First-principles data

deposition of WSi2(s) from W(CH3)6(g) and 4 SiH3Cl(g), releasing 2 SiCl2(g), 6 H2(g) and 6 CH3(g); r²SCAN+rVV10//rev-vdW-DF2 (remark: this method missed its lab check, putting depositions too far uphill); electronic reaction energy 8.55 eV; reaction free energy with each gas at 1 bar (200 °C) 1.84 eV; reaction free energy with each gas at 1 bar (300 °C) 0.63 eV; reaction free energy with each gas at 1 bar (400 °C) -0.59 eV